Calculated properties

When C15 LuRh2 (Fd-3m) is calculated with DFT-PBE, the magnetization M is 0.00 μB per atom.
We ran DFT-r2SCAN on SmPdAu2 (Pmn21, No. 31) and found that its formation energy is -0.79 eV atom⁻¹.
We ran DFT-r2SCAN on Gd3O4I (I-4m2, No. 119) (remark: the magnetic order is undecided) and found that its magnetization M is 0.88 μB per atom.
When the (100) surface of Au3In (Pmmn, No. 59) is calculated with r2SCAN+rVV10, the vacuum work function is 4.89 eV.
We ran r2SCAN+rVV10 on CsNbB2O6 (Pmn21, No. 31) and found that its magnetization M is 0.00 μB per atom.
We ran learned potential, on a structure that it relaxed and DFT didn't on the (111) surface of antifluorite Rh2As and found that its hydrogen adatom adsorption energy E_ad predicted by an ML potential on its own relaxed structure is 0.15 eV, its MLIP adsorption energy of CH3 (MLIP-relaxed structure) is 0.80 eV and its adsorption energy difference E_ads(H) − E_ads(CH3) from MLIP relaxations is -0.65 eV.
We ran r2SCAN+rVV10 on KLiO (Cmce) and found that its crystallographic density D_x is 2.41 g/cm³ and its atomisation energy per atom is 3.40 eV atom⁻¹.
When GeO2, doped with 10^19.3 cm⁻³ Ga, grown at 700 °C with anion share 0.9 and 10^−0.5 bar of hydrogen, annealed at 375 °C is calculated with r2SCAN (remark: hydrogen from H2 or its compound with the anion, whichever gives it the lower chemical potential), the Fermi energy at 300 K is 0.0544 eV, the acceptor ionization energy is 0.112 eV, the log10 of the compensating charge density in e/cm³ is 13.31, the log10 of the solid solubility limit in atoms/cm³ is 19.55 and the dopant supersaturation is -0.0882 eV.